First-principles data

When Ba3Sb2O8 (space group R-3m) is calculated with r2SCAN, the theoretical energy gap is 3.59 eV.
When Na3Li2Cu5O6F2 (space group P2_1/m, monoclinic) is calculated with r2SCAN (remark: the magnetic order is undecided), the magnetization M is 0.00 μB per atom.
We ran DD-r2SCANH with spin-orbit coupling on RaPb2TeSe2 (space group Cmcm, orthorhombic) and found that its DD-r2SCANH minimum direct gap minus fundamental gap is 0.45 eV.
When BaH2S4 (space group P2_1, monoclinic) (start: r²SCAN) is calculated with G₀W₀@r2SCAN, the lowest direct r2SCAN+G0W0 bandgap is 3.28 eV and the energy difference between the lowest direct and fundamental quasiparticle gaps (G₀W₀, r²SCAN starting point) is 0.00 eV.
When nickel titanium (space group I4_1/amd, tetragonal) is calculated with r2SCAN, the magnetization M is 0.00 μB per atom.
We ran r2SCAN+rVV10 on the (010) palladium tetrafluoride surface (space group Fdd2, orthorhombic) and found that its ionization energy is 10.21 eV.
We ran r2SCAN+rVV10 on In5Te4Se4 (space group P2/m, monoclinic) and found that its G is 12 GPa and its E is 33 GPa.
When the (001) surface plane of calcium zirconium oxide (Ca2ZrO4) (space group Pbca, orthorhombic) is calculated with r2SCAN, the r2SCAN molecular adsorption energy of H2 is -0.15 eV.
We ran r2SCAN on the (011) InGa3Ge2S2 surface (space group P222_1, orthorhombic) and found that its specific surface energy is 0.62 J m⁻².
We ran r2SCAN on LaZr4SbN2 (space group Cmcm) and found that its magnetization M is 0.00 μB per atom.
When CuS4O13 (space group P2_1/c, monoclinic) is calculated with r2SCAN+U+rVV10, the crystal density is 2.83 g/cc and the energy above the lowest-energy combination of other phases is 8 meV/atom.
We ran r2SCAN on Y3Ir2In3 (space group P-62m) and found that its crystal density is 9.03 g/cc, its energy above the lowest-energy combination of other phases is 48 meV/atom, its cohesion energy is 4.96 eV/atom and its density of states at the Fermi level is 0.54 per eV per atom.
We ran r2SCAN on BaLa10Ru7Rh3Si8O (space group Amm2) and found that its crystal density is 6.66 g/cc, its energy above the lowest-energy combination of other phases is 46 meV/atom, its cohesion energy is 5.69 eV/atom and its density of states at the Fermi level is 0.44 per eV per atom.
We ran r2SCAN on HfZrC2 (space group P4/mmm) and found that its magnetization M is 0.00 μB per atom.
When K4Cu2Te2S (space group C2/c, monoclinic) is calculated with r2SCANh, the magnetization M is 0.00 μB per atom.
In experiments on Li2WO4 (trigonal, R-3), the formation enthalpy is -1604 kJ/mol. We ran r2SCAN on lithium tungsten oxide (space group P-1, triclinic) and found that its formation energy is -2.40 eV/atom.
We ran r2SCAN on TaCoSi (space group Pnma) and found that its root-mean-square Fermi speed ⟨v_F²⟩^(1/2) is 2.23 10⁵ m/s, its ħω_p,a is 1.18 eV, its plasma frequency ωp along b is 1.74 eV and its ωp,c is 1.46 eV.
We ran r2SCAN on Gd6O(CO3)6(OH)4 (space group P3, trigonal) and found that its volume is 10.5 Å3/atom.
We ran r2SCAN+rVV10 on calcium bismuth telluride (Ca9Bi2Te6) (space group P2_1/c, monoclinic) and found that its bulk modulus is 37 GPa.
We ran r2SCAN on CsNb4O10 (space group C2/m) and found that its volume is 17.5 Å3/atom.
When barium gallium technetium oxide (Ba4Ga3TcO12) (space group Im-3m, cubic) is calculated with r2SCAN, the crystal density is 6.79 g/cc, the energy above the lowest-energy combination of other phases is 71 meV/atom and the cohesion energy is 5.23 eV/atom.
When scandium indium sulfide (Sc7In3S12) (space group P-1, triclinic) is calculated with PBEsol, the mean surface energy of the equilibrium morphology is 0.30 J m⁻², the largest {hkl} Wulff area fraction is 63 %, the particle flatness (Wulff model) is 3.49, the crystal elongation from the Wulff construction is 1.03, the Wulff shape sphericity Ψ is 0.69 and the energy of formation of a 5 nm nanocrystal is -1.565 eV/atom.
When the (301) surface of In4SnBi4 (space group I4/m) is calculated with RPBE (remark: relaxed again to a c axis 6% longer than its try's), the E_ads of OH (RPBE) is 0.28 eV and the difference in adsorption energy (H minus OH) calculated with the RPBE functional is 0.21 eV.
When Mg2PtO4 (space group P4122) is calculated with r2SCAN+U, scaled to measurement, the Mn²⁺ emission energy (r2SCAN+U) is 2.09 eV.